Calculated properties

formula  symmetry  experiment  method  density of states within about 0.2 eV of the Fermi level [states/eV per atom]  mean Fermi velocity [10⁵ m/s]  spin polarisation near the Fermi level [%]  largest spin moment on one atom [μB]
PdCo  R-3m  PdCo (phase not stated): ordered moment 2 μB (for Co, neutron diffraction)  LDA  1.099  3.562  -73.55  1.918